First-principles data

Task: estimate the r²SCAN+U result for CrVMoO7 in P-1.
Answer: elastic constant (C45) -4.1 GPa, elastic constant (C46) 5.1 GPa and elastic constant (C56) 0.3 GPa